Computed values

| compound | space group | case | theory | remark | result |
|---|---|---|---|---|---|
| monoclinic HfO2 | P21/c | Si on Hf's site next to interstitial Cu, charge +2, spin 1/2, about C1 symmetry, nucleus: O with 1 Cu at 1.92 Å and 3 Hf at 2.13 to 2.17 Å, 1.92 Å from the atom with the most spin | r2SCAN on HSE06 geometries | - | quadrupole coupling eQVzz/h of ¹⁷O -3.07 MHz; net spin on the atom (in its Voronoi cell) 0.084 electrons |
| HfSiO4 | I41/amd | Al on Si's site next to a vacancy of O, charge 0, spin 1/2, about Cs symmetry, nucleus: O with 1 Al at 1.72 Å and 2 Hf at 2.04 to 2.20 Å, 1.72 Å from the atom with the most spin, mean of 2 alike | r2SCAN on HSE06 geometries | - | quadrupole coupling eQVzz/h of ¹⁷O 1.44 MHz; net spin on the atom (in its Voronoi cell) 0.023 electrons |
| ordered Hf₀.₅Zr₀.₅O₂ | Pc, No. 7 | nitrogen–nitrogen complex (NO–NO), polar orthorhombic phase, Hf and Zr in alternate (001) planes, charge -1, spin 1/2, on the O site with 2 Hf and 1 Zr at a mean 2.11 Å and the O site with 2 Hf and 2 Zr at a mean 2.19 Å, about C1 symmetry, nucleus: O with 2 Zr at 2.02 to 2.22 Å and 1 Hf at 2.11 Å, 2.86 Å from the atom with the most spin | r2SCAN on HSE06 geometries | this charge is never the stable one; the sign means little, as η is near 1 | quadrupole coupling eQVzz/h of ¹⁷O 1.54 MHz |